Simulation summary

MoMnBr5 in C2/c | PBEsol | net spin moment: 0.29 μB/atom
NbCr2InB4 in #47 | HSE06 | ΔHf: -0.13 eV atom⁻¹
PuSn2 in #65 | MS1 (remark: doubtful: it includes the strain energy of another functional's geometry) | ΔHf: -0.35 eV atom⁻¹
V2ReS6 in #8, +0.75% axial strain in the [010] direction | r²SCAN+D3(BJ) | average volume per atom: 16.9 Å3/atom